With PBEsol, we obtain for the band of the rock of CH3 bonded to N (mixed with the umbrella of CH3 bonded to Si; the highest in wavenumber of 4 such; one mode per cell) at the reacting site before the step O-H* + O-SiMe2(NMe2)* → (O)2SiMe2* + HNMe2 (earlier: SiMe2(NMe2)2 binds at O-H and loses NMe2 as HNMe2) on amorphous SiO2 with 4.1 OH per nm² (1.5 nm² cell) (remark: such values missed their lab check in r2SCAN+rVV10; one small patch, and a learned potential made the glass) a harmonic frequency of 1226 cm-1. Calculations on the C–H complex (C_Si–Hᵢ) in 4H-CSi (4H polytype, charge -1, Cs symmetry, local vibrational mode: the 2nd highest of 3, a bend or wag of H across its bond to C) with r2SCAN yield a harmonic vibrational frequency of 1373 cm-1 and a harmonic frequency with the defect's H replaced by D of 1020 cm-1. Calculations on the band of the O-H stretch of OH bonded to two Zr (5 modes per cell) at the reacting site before the step O-H* + HfCl4 → O-HfCl3* + HCl on hydroxylated monoclinic ZrO₂(-111) (bridging OH density 4.5 nm⁻²) (simulation cell of 1.3 nm²) with r2SCAN+rVV10 (remark: such values missed their lab check in r2SCAN+rVV10) yield an intensity-weighted average harmonic wavenumber of 3766 cm-1, a 0→1 transition wavenumber (Morse oscillator estimate) of 3579 cm-1 and a harmonic frequency of the deuterated isotopologue (D replacing H) of 2741 cm-1. With r2SCAN+rVV10, we obtain for the band of the antisymmetric deformation of CH3 bonded to Si (6 modes per cell) at the reacting site after the step C-H* + SiMe3(NMe2) → C-SiMe3* + HNMe2 on H-terminated diamond(111) (one H per surface C atom) (simulation cell of 0.9 nm²) (remark: the product may have lower forms) an intensity-weighted average harmonic wavenumber of 1457 cm-1 and a harmonic frequency of the deuterated isotopologue (D replacing H) of 1051 cm-1.